Computed values

Task: estimate the CHGNet 0.3.0 (machine-learned potential) result for Pd2Cl5F3 [#8] (-3.6% biaxial strain in the (001) plane).
Answer: frequency of the lowest Γ-point optical mode (negative values denote imaginary frequencies) -49.36 cm^-1

Q: What does PBEsol+D3(BJ) give for sodium tin arsenide (NaSnAs) [#186]?
A: The frequency of the lowest Γ-point optical mode (negative values denote imaginary frequencies) is 41.68 cm^-1.

Task: estimate the HSE06 hybrid DFT result for FeRh2In intermetallic [#123] (at 9 GPa).
Answer: frequency of the lowest Γ-point optical mode (negative values denote imaginary frequencies) 145.6 cm^-1

In the lab, unstrained BiVO4 (phase not stated) shows a refractive index of 2.45 (at 670 nm, mean index).
Q: What does GGA-PBEsol give for tetragonal scheelite BiVO4 (+2% uniaxial strain along [001], other dimensions held)?
A: The frequency of the lowest Γ-point optical mode (negative values denote imaginary frequencies) is 55.77 cm^-1, the average electronic part of the relative permittivity is 7.074, the directionally averaged long-wavelength refractive index is 2.660 and the ne − no is -0.225.

Q: What does SevenNet-l3i5 (machine-learned potential) give for Zr2Ni2Sn intermetallic [#65] (+0.75% biaxial strain in the (010) plane)?
A: The frequency of the lowest Γ-point optical mode (negative values denote imaginary frequencies) is 61.70 cm^-1.

Task: estimate the PET-MAD-S 1.6 (machine-learned potential) result for KLiGeF6 [#149].
Answer: frequency of the lowest Γ-point optical mode (negative values denote imaginary frequencies) 94.04 cm^-1

As measured, SiO2 (amorphous) has an electronic permittivity of 2.13 (293 K, square of refractive index) and a refractive index of 1.46 (infrared).
Q: What does GGA-PBEsol give for SiO2 [#20]?
A: The frequency of the lowest Γ-point optical mode (negative values denote imaginary frequencies) is 41.01 cm^-1, the average electronic part of the relative permittivity is 2.228 and the directionally averaged long-wavelength refractive index is 1.493.

Task: estimate the rVV10 result for Sn3GeSe4 [Pm] (-1.5% uniaxial strain along [010]).
Answer: frequency of the lowest Γ-point optical mode (negative values denote imaginary frequencies) 26.24 cm^-1

Task: estimate the PET-OMat-S (machine-learned potential) result for scandium iron oxide (Sc3FeO) [#221] (-0.5% biaxial strain in the (111) plane).
Answer: frequency of the lowest Γ-point optical mode (negative values denote imaginary frequencies) 144.6 cm^-1

Task: estimate the GGA-PBEsol result for ZnIn4N4S [#160].
Answer: frequency of the lowest Γ-point optical mode (negative values denote imaginary frequencies) 42.16 cm^-1

Task: estimate the GGA-PBEsol result for barium strontium fluoride (BaSrF2) [#166] (+3% biaxial strain in the (0001) plane).
Answer: frequency of the lowest Γ-point optical mode (negative values denote imaginary frequencies) 71.04 cm^-1

Q: What does HISS give for Sc3CoIn2 intermetallic [#123]?
A: The frequency of the lowest Γ-point optical mode (negative values denote imaginary frequencies) is 81.65 cm^-1.

Q: What does vdW-DF2 give for CsNCO [#160]?
A: The frequency of the lowest Γ-point optical mode (negative values denote imaginary frequencies) is 106.3 cm^-1.

Q: What does HISS give for L12 AuNi3?
A: The frequency of the lowest Γ-point optical mode (negative values denote imaginary frequencies) is 153.7 cm^-1.

Q: What does GGA-PBEsol give for Mg3Zn3S4Se2 [#156]?
A: The frequency of the lowest Γ-point optical mode (negative values denote imaginary frequencies) is 32.09 cm^-1, the average electronic part of the relative permittivity is 5.394, the average lattice thermal conductivity at room temperature is 9.944 W/m-K, the κ_lat ⊥ c at room temperature is 12.46 W/m-K, the κl,avg (300 K, no isotope scattering) is 10.34 W/m-K and the directionally averaged long-wavelength refractive index is 2.322.

Q: What does PET-OMAD-S (machine-learned potential) give for Ti5Pb [Cmmm]?
A: The frequency of the lowest Γ-point optical mode (negative values denote imaginary frequencies) is 107.1 cm^-1.

Task: estimate the GGA-PBEsol result for strontium calcium oxide (SrCa2O3) [#164] (at 2 GPa).
Answer: frequency of the lowest Γ-point optical mode (negative values denote imaginary frequencies) 122.7 cm^-1, average lattice thermal conductivity at room temperature 9.986 W/m-K, κ_lat ⊥ c at room temperature 10.61 W/m-K, c-axis lattice thermal conductivity at room temperature 8.733 W/m-K and κl,avg (300 K, no isotope scattering) 10.09 W/m-K

Q: What does r2SCAN meta-GGA give for CuAlS2 [P-4m2]?
A: The frequency of the lowest Γ-point optical mode (negative values denote imaginary frequencies) is 104.2 cm^-1, the average lattice thermal conductivity at room temperature is 10.97 W/m-K, the κ_lat ⊥ c at room temperature is 12.24 W/m-K, the c-axis lattice thermal conductivity at room temperature is 8.436 W/m-K and the κl,avg (300 K, no isotope scattering) is 11.04 W/m-K.

Q: What does HSE06 hybrid DFT give for Hf2Ir intermetallic [#139]?
A: The frequency of the lowest Γ-point optical mode (negative values denote imaginary frequencies) is 115.2 cm^-1.

Task: estimate the GGA-PBEsol result for A15 Cr3Si.
Answer: frequency of the lowest Γ-point optical mode (negative values denote imaginary frequencies) 218.2 cm^-1

Q: What does GGA-PBEsol give for Ba2SrSO6 [Fm-3m] (at 3 GPa)?
A: The frequency of the lowest Γ-point optical mode (negative values denote imaginary frequencies) is 118.3 cm^-1, the average electronic part of the relative permittivity is 4.210, the directionally averaged long-wavelength refractive index is 2.052 and the ne − no is 0.000.

Q: What does r²SCAN+D3(BJ) give for CaAgSeI [#166]?
A: The frequency of the lowest Γ-point optical mode (negative values denote imaginary frequencies) is 29.82 cm^-1.

Q: What does GGA-PBEsol give for Pt7Mg intermetallic [#225]?
A: The frequency of the lowest Γ-point optical mode (negative values denote imaginary frequencies) is 89.76 cm^-1, the e-ph coupling constant is 0.382 and the electronic mean free path at room temperature is 6.874 nm.

Task: estimate the r2SCAN meta-GGA result for scandium lead titanium oxide (Sc2PbTiO6) [#146].
Answer: frequency of the lowest Γ-point optical mode (negative values denote imaginary frequencies) 80.81 cm^-1, average electronic part of the relative permittivity 5.592, directionally averaged long-wavelength refractive index 2.365 and ne − no -0.080